Calculated properties

We ran transition-state theory on optB88-vdW//r²SCAN+rVV10 on the reaction Hf(OtBu)4 → Hf(OtBu)3* + OtBu* (Hf(OtBu)4 = tetrakis(tert-butoxo)hafnium) on a-TiO2 (4.1 OH/nm²) (1.46 nm² periodic slab, gas held at 10 Pa) (remark: r2SCAN+rVV10 missed its lab check on sticking probabilities; crowded by its periodic images; one patch of a glass that a learned potential made) and found that its log10(k/s⁻¹) from the adsorbed state at 250 °C is 10.1.
When interstitial H in α-quartz SiO2 in P3221 (charge 0, spin 1/2, about C2 symmetry, nucleus: O with 2 Si at 1.61 Å, 2.31 Å from the atom with the most spin, mean of 2 alike) is calculated with HSE06 (remark: this charge is never the stable one), the isotropic ¹⁷O HFCC is -30.9 MHz, the oxygen-17 anisotropic hyperfine constant b, defined by A∥ = a + 2b is -4.44 MHz, the electric quadrupole interaction constant eQV_zz/h of O-17 is -5.54 MHz, the electric field gradient asymmetry parameter is 0.14, the integrated spin magnetization in the atom's Voronoi volume is 0.025 electrons and the l = 0 projected spin population in the atom's PAW sphere is 0.004 electrons.
When a single ruthenium adatom on Ta(110) whose surface layer is a quarter Ga is calculated with r²SCAN+rVV10 (remark: the added element's arrangement is assumed), the distance to the closest Ta atom at the transition state for the easiest surface hop is 2.35 Å, the zTS − z_top(clean) for the lowest-barrier hop is 1.73 Å, the net Bader charge at the saddle point of the lowest-energy hopping path is -0.79 e and the absolute Hirshfeld spin moment of the adatom at the saddle point of the easiest hop is 0.00 Bohr magnetons.
When Ca on Al's site in wurtzite AlN in P63mc is calculated with r²SCAN, the net atomic charge of Ca from Bader analysis, defect charge state -1 is 1.41 e.
We ran r²SCAN+rVV10//rev-vdW-DF2 on the reaction SiBr* → Br* + Si* on Si-terminated HfSi(210) (axes b < c < a) (remark: not checked against measurements) and found that its energy of reaction with all species adsorbed separately is -0.54 eV.
When substitutional defect F_Se in an unsupported 1T-ZrSe2 sheet one monolayer thick is calculated with HSE06, the most stable charge state for EF at midgap is 1 e, the largest stable q (signed) is 1 e and the lowest stable charge state is 0.00 e.
When cyclo[CCHCHCHCH] adsorbed on Mo(110) is calculated with r²SCAN+rVV10//rev-vdW-DF2 (remark: the same calculation in rev-vdW-DF2 missed its lab check), the energy of formation from CH4(g) and H2(g) is 4.43 eV.
When an O atom (bonded to 1 Ga and 2 Zn at 1.82 to 1.95 Å) in amorphous In-Ga-Zn oxide (In:Ga:Zn = 5:1:3) (defect-free, quenched sample 3) is calculated with r²SCAN (remark: such values missed their lab check; a learned potential made the glass), the nuclear quadrupole coupling constant C_Q of ¹⁷O is -3.16 MHz and the quadrupolar asymmetry parameter ηQ is 0.47.
We ran harmonic transition-state theory on r²SCAN+rVV10//rev-vdW-DF2 on the reaction Ta((CH3)3CN)(N(CH3)2)(NH3)* → Ta((CH3)3CN)(NH3)* + N(CH3)2* on N-terminated ε-TaN(10-11) (remark: the same calculation in rev-vdW-DF2 missed its lab check on barriers) and found that its log10 of the forward rate constant in s⁻¹ at 200 °C is 3.7, its log10 of the forward rate constant in s⁻¹ at 300 °C is 5.4, its log10 of the forward rate constant in s⁻¹ at 400 °C is 6.7 and its log10(k_rev/s⁻¹) at 300 °C, per site at unit coverages is 6.3.
We ran LC-ωPBE-D3(BJ)/SMD//B3LYP-D4 on Si–Cl bond cleavage in SiCl2(OH)-Cl by OH⁻ in aqueous solution (associative pathway, 3 additional explicit waters, etchant concentration 1 mol/L) (remark: this method missed its lab check) and found that its Gibbs energy change ΔG for forming the prereaction complex from the separated reactants at 25 °C is -46.4 kJ/mol, its Gibbs free energy change at 25 °C from the separated reactants to transition state 1 (Si-O bond-forming step) is 19.5 kJ/mol, its free energy ΔG of the reaction intermediate referenced to infinitely separated reactants (adduct, 25 °C) is 17.5 kJ/mol, its G(TS2) − ΣG(isolated reactants) for Si–Cl bond breaking with 3 H transfers at 25 °C is 28.2 kJ/mol and its Gibbs free energy of the product complex relative to the separated reactants at 25 °C is -125.0 kJ/mol.
When cyclo[CH2CHCHCHCHCH] adsorbed on W(110) is calculated with RPBE//rev-vdW-DF2 (remark: the same calculation in rev-vdW-DF2 missed its lab check), the energy of formation from CH4(g) and H2(g) is 6.25 eV.
We ran r²SCAN on Ca and Ti co-doped wurtzite GaN (8.33% and 8.33% of cation sites, respectively) ((0001) growth plane, -2% biaxial strain, one quasi-random Ga40Ca4Ti4N48 simulation cell, free of domain walls) (remark: not checked against measurements) and found that its piezoelectric modulus e33 is 0.81 C m⁻², its piezoelectric modulus e31 is -0.46 C m⁻², its piezoelectric modulus e15 is -0.40 C m⁻² and its e31,f is -0.73 C m⁻².
We ran HSE06 at r²SCAN's lattice on the Cl-H pair (Cl_C–H_i) in 4H-carborundum (4H polytype, charge +1, C1 symmetry, local vibrational mode: the 3rd highest of 3, a bend or wag of H across its bond to Si) and found that its harmonic vibrational wavenumber is 1302 cm^-1.
We ran r²SCAN+rVV10 on the reaction Si-O + H2O → Si-OH + H-O of one molecule with one Si-O bond in amorphous Hf2Si2O5N2 network (one scissile bond of 1.64 Å, chosen for a low-energy TS, Si under attack linked to 3 O and 1 N, leaving-group O linked to 1 Si and 2 Hf at 90° and 138° to the scissile bond) (remark: barely checked against measurements; a learned potential made the glass; other bonds change too; probably about 0.2 eV too low, to judge by coupled cluster on molecules; the search is unsure in glasses with a metal; the attacked bond doesn't fully break) and found that its ΔE‡ (relative to the separated gas molecule and glass) is -0.21 eV.
We ran LAK on r²SCAN geometries on an In atom (bonded to 5 O; 3.80 Å from the defect) at an O vacancy (charge 0; the missing O was bonded to 3 In; nearest metals In at 1.5 Å, In at 2.1 Å, In at 2.5 Å, Zn at 2.8 Å and Zn at 3.3 Å) in amorphous phase of In-Ga-Zn-O with 4:2:3 cation stoichiometry (remark: such values missed their lab check, which had only other elements; a learned potential made the glass) and found that its ¹¹⁵In NQCC (C_Q) is -229 MHz.
When interstitial C at the coincidence interface of Si-terminated NiSi2(111) with Ti-terminated TiN(111) (one impurity atom per 0.88 nm², near-coincidence match of 7:12 surface cells, in-plane rotation 10.9°, misfit accommodated by straining TiN -2.8% and -2.8%) is calculated with RPBE (remark: not checked against measurements; an idealized interface, with no sites tried inside the TiN), the E_seg at the most stable site, relative to a bulk NiSi2 interstitial site (negative = bound) is -2.16 eV.